* slab model of the monoclinic ZrO$_2$ (011) surface (P21/c, free-standing, 8 cation layers), after adsorption of 1 NH$_3$ per 38 Å² on each of the two surfaces: r2SCAN+rVV10 (remark: not checked against measurements) surface stress along the 5.13 Å cell edge (tensile positive) -2.49 N/m, surface stress perpendicular to the 5.13 Å cell edge (tensile positive) 1.64 N/m, magnitude of the surface shear stress along the 5.13 Å cell edge 0.02 N/m